## AlN, Ca atom occupying an Al lattice site paired with a Ti atom occupying an Al lattice site, charge +1, spin 1/2, about C1 symmetry, nucleus: Al with 4 N at 1.85 to 1.90 Å, 1.9 Å from the atom with the most spin, the lower in isotropic coupling's size of 2 such
PBEsol on HSE06 geometries results
²⁷Al CQ: 4.74 MHz
spin-up minus spin-down electron count in the atom's Voronoi cell: -0.002 electrons

## theta-Al2O3 (#12), Hf atom occupying an Al lattice site paired with a vacant Al site, charge +1, spin 3/2, on the Al site with 4 O at a mean 1.77 Å and the Al site with 4 O at a mean 1.77 Å, about Cs symmetry, nucleus: Al with 4 O at 1.74 to 1.80 Å, 1.8 Å from the atom with the most spin, mean of 2 alike
PBEsol on HSE06 geometries results
remark: the ground state is unsure
²⁷Al CQ: -6.30 MHz
spin-up minus spin-down electron count in the atom's Voronoi cell: -0.002 electrons